Computed values

1. wurtzite AlN [P6₃mc, No. 186], Si_Al–Y_Al complex, in its lowest form at each charge: HSE (remark: not checked against measurements) defect level E(0/-1) − Ev, hydrostatic strain with ΔV/V₀ = -1.5% 5.432 eV, defect level E(0/-1) − Ev, hydrostatic strain with ΔV/V₀ = +1.5% 5.304 eV, ε(0/-1) − E_VBM at -2% biaxial (001) strain 5.611 eV, thermodynamic transition level (0/-1) relative to the valence band maximum, uniaxial stress along [100] giving -1% strain, energetically preferred orientation 5.401 eV, thermodynamic transition level (0/-1) relative to the valence band maximum, uniaxial stress along [100] giving +1% strain, energetically preferred orientation 5.294 eV